First-principles data

With GGA-PBEsol, we obtain for In2Ga5AlP8 in P3m1 (+3% uniaxial strain along [1-100]) a volume of 21.8 Å³/atom. Calculations on Nb3Ta in Pm-3n with GGA-PBEsol yield a volume of 18.0 Å³/atom. Calculations on TaNbC2 in Cm (+0.5% uniaxial strain along [001]) with PET-OMat-S (machine-learned potential) yield a volume of 11.4 Å³/atom. Calculations on Mg2SiGeO6 in R3 with rigid-ion Morse (force field) yield a volume of 9.5 Å³/atom. Calculations on Al10Ni3Rh2 in P4/mmm (+3% biaxial strain parallel to (001)) with GGA-PBE yield a volume of 16.8 Å³/atom. With GGA-PBE, we obtain for PbMgGe2N4 in Cm (at 2.5 GPa) a volume of 14.0 Å³/atom. Calculations on Ta3NbS10 in P4mm (at 1 GPa) with GGA-PBE yield a volume of 33.8 Å³/atom. With GGA-PBEsol, we obtain for Nb3TaP4 in C2 (under uniaxial strain of +0.75% in the [100] direction) a volume of 15.6 Å³/atom. Calculations on In3GaN4 in P3m1 with MACE-MPA-0 (machine-learned potential) yield a volume of 15.1 Å³/atom. Calculations on AlInO3 in C2/m with GGA-PBE yield a volume of 11.3 Å³/atom. Calculations on Sn2ZnMgO6 in R3 with PW91+U yield a volume of 11.6 Å³/atom. With GGA-PBE, we obtain for Ti2V2Si3Ge in Pm (-2.4% uniaxial strain along [100]) a volume of 14.3 Å³/atom.